{"compound": "CeZr", "space_group": "R-3m", "method": "TPSS", "density of states within about 0.2 eV of the Fermi level [states/eV per atom]": 2.335, "mean Fermi velocity [10⁵ m/s]": 2.657}
{"compound": "Sr2ZrRuO6", "space_group": "I4/m", "method": "PBEsol", "density of states within about 0.2 eV of the Fermi level [states/eV per atom]": 0.260, "spin polarisation near the Fermi level [%]": -90.79, "largest spin moment on one atom [μB]": 1.388}
{"compound": "Ca2CuSbO4", "space_group": "P4/mmm", "method": "r²SCAN+D3(BJ)", "density of states within about 0.2 eV of the Fermi level [states/eV per atom]": 0.216}
{"compound": "Ni3Cu3Ge2", "space_group": "R3m", "system": "at 3 GPa", "method": "r2SCAN", "density of states within about 0.2 eV of the Fermi level [states/eV per atom]": 0.442}
{"compound": "Zr2CoNiSi4", "space_group": "Pm", "system": "-0.75% biaxial strain in the (001) plane", "method": "PBEsol", "density of states within about 0.2 eV of the Fermi level [states/eV per atom]": 0.347, "energy relative to the unstrained cell [meV/atom]": 1.252, "mean in-plane stress, positive in tension [GPa]": -1.786}
{"compound": "MgAg4Sn", "space_group": "F-43m", "system": "on the lattice of MgCu4Sn", "method": "r2SCAN", "remark": "doubtful", "density of states within about 0.2 eV of the Fermi level [states/eV per atom]": 0.120}
{"compound": "TiCo2Al2", "space_group": "I4/mmm", "method": "LAK", "density of states within about 0.2 eV of the Fermi level [states/eV per atom]": 0.735, "spin polarisation near the Fermi level [%]": -39.45, "largest spin moment on one atom [μB]": 1.820}
{"compound": "TaNbCN", "space_group": "Pm", "system": "+1.5% uniaxial strain along [100]", "method": "PBEsol", "density of states within about 0.2 eV of the Fermi level [states/eV per atom]": 0.586, "energy relative to the unstrained cell [meV/atom]": 0.986, "uniaxial stress, positive in tension [GPa]": 1.491}
{"compound": "MgCd2Te3", "space_group": "Immm", "method": "PBEsol", "remark": "doubtful", "density of states within about 0.2 eV of the Fermi level [states/eV per atom]": 0.300}
{"compound": "CaIn2BiP", "space_group": "P63mc", "method": "PBE", "density of states within about 0.2 eV of the Fermi level [states/eV per atom]": 0.105}
{"compound": "CaMgHfGe2", "space_group": "Cmmm", "method": "PBE", "density of states within about 0.2 eV of the Fermi level [states/eV per atom]": 0.290, "shear modulus (Hill average) [GPa]": 50.74, "Young's modulus (Hill average) [GPa]": 122.2}
{"compound": "BaCd", "space_group": "Pm-3m", "method": "PBE", "density of states within about 0.2 eV of the Fermi level [states/eV per atom]": 0.749, "mean Fermi velocity [10⁵ m/s]": 5.984, "Drude plasma energy (mean over directions) [eV]": 4.441, "resistivity times mean free path, ρλ (mean over directions) [10⁻¹⁶ Ω m²]": 16.26}
{"compound": "dhcp aluminum", "system": "started as P63/mmc", "method": "LDA (VWN)", "density of states within about 0.2 eV of the Fermi level [states/eV per atom]": 0.416}
{"compound": "RhCo4", "space_group": "R-3m", "method": "SCAN", "density of states within about 0.2 eV of the Fermi level [states/eV per atom]": 0.781, "spin polarisation near the Fermi level [%]": -63.52, "largest spin moment on one atom [μB]": 1.979}
{"compound": "WMo2", "space_group": "P-3m1", "method": "MS2", "density of states within about 0.2 eV of the Fermi level [states/eV per atom]": 0.527, "mean Fermi velocity [10⁵ m/s]": 7.814}
{"compound": "GeZnSSe", "space_group": "Pmm2", "method": "rSCAN", "density of states within about 0.2 eV of the Fermi level [states/eV per atom]": 0.054}
{"compound": "TiHfMoSi6", "space_group": "P2", "method": "LDA", "density of states within about 0.2 eV of the Fermi level [states/eV per atom]": 0.268}
{"compound": "Ag3Sb", "space_group": "Pmm2", "method": "PBEsol", "density of states within about 0.2 eV of the Fermi level [states/eV per atom]": 0.282, "mean Fermi velocity [10⁵ m/s]": 9.553}
{"compound": "CoNi3Ge2Si2", "space_group": "Pm", "system": "+1.5% biaxial strain in the (001) plane", "method": "rev-vdW-DF2", "density of states within about 0.2 eV of the Fermi level [states/eV per atom]": 0.290}
{"compound": "CoNiGeSi", "space_group": "P2_1", "system": "+2% biaxial strain in the (001) plane", "method": "PBEsol", "density of states within about 0.2 eV of the Fermi level [states/eV per atom]": 0.468, "energy relative to the unstrained cell [meV/atom]": 7.650, "mean in-plane stress, positive in tension [GPa]": 5.259}
{"compound": "Ni6Ag2BiSb", "space_group": "Pmm2", "method": "SCAN", "density of states within about 0.2 eV of the Fermi level [states/eV per atom]": 0.724}
{"compound": "WTi3Si4", "space_group": "Pmm2", "method": "BLYP", "density of states within about 0.2 eV of the Fermi level [states/eV per atom]": 0.524}
{"compound": "molybdenum diboride (MoB2)", "space_group": "P6_3/mmc", "method": "revPBE", "density of states within about 0.2 eV of the Fermi level [states/eV per atom]": 0.207}
{"compound": "iridium oxide (IrO2)", "system": "2D sheet", "method": "rVV10", "density of states within about 0.2 eV of the Fermi level [states/eV per atom]": 0.836}
{"compound": "BiRuO3", "space_group": "R3c", "system": "-3% uniaxial strain along [0001]", "method": "PBEsol", "density of states within about 0.2 eV of the Fermi level [states/eV per atom]": 0.580, "energy relative to the unstrained cell [meV/atom]": 6.344, "uniaxial stress, positive in tension [GPa]": -5.845}
{"compound": "Ta4VC5", "space_group": "C2/m", "system": "at 9 GPa", "method": "SCAN", "density of states within about 0.2 eV of the Fermi level [states/eV per atom]": 0.324}
{"compound": "NbMoN2", "space_group": "P-3m1", "system": "+3% biaxial strain in the (0001) plane, other dimensions held", "method": "PBEsol", "density of states within about 0.2 eV of the Fermi level [states/eV per atom]": 0.482, "energy relative to the unstrained cell [meV/atom]": 43.48, "mean in-plane stress, positive in tension [GPa]": 22.02}
{"compound": "Co7Pd3", "space_group": "P3m1", "system": "+1% uniaxial strain along [1-100]", "method": "PBE", "density of states within about 0.2 eV of the Fermi level [states/eV per atom]": 0.946, "spin polarisation near the Fermi level [%]": -67.88, "largest spin moment on one atom [μB]": 1.903, "energy relative to the unstrained cell [meV/atom]": 0.788, "uniaxial stress, positive in tension [GPa]": 2.172}
{"compound": "PdPtSbSn", "space_group": "P3m1", "method": "revTPSS", "density of states within about 0.2 eV of the Fermi level [states/eV per atom]": 0.439, "mean Fermi velocity [10⁵ m/s]": 7.198}
{"compound": "ZrN", "space_group": "P63/mmc", "system": "-4.5% biaxial strain in the (0001) plane", "method": "PBEsol", "density of states within about 0.2 eV of the Fermi level [states/eV per atom]": 0.310, "energy relative to the unstrained cell [meV/atom]": 92.21, "mean in-plane stress, positive in tension [GPa]": -28.84}
{"compound": "NiCo2SiGe", "space_group": "P-6m2", "system": "+3% biaxial strain in the (0001) plane", "method": "r2SCAN", "density of states within about 0.2 eV of the Fermi level [states/eV per atom]": 1.043}
{"compound": "MoReS2Se2", "space_group": "P-6m2", "method": "r²SCAN+rVV10", "density of states within about 0.2 eV of the Fermi level [states/eV per atom]": 0.379}